First-principles data

Compound  Space group  Functional  Result
LaCu3  Cmcm  DFT-r2SCAN  net magnetization 0.0 Bohr magnetons per atom
orthorhombic intermetallic Mn2FeGa3  Cmce  DFT-r2SCAN  atomic volume 14 A^3/atom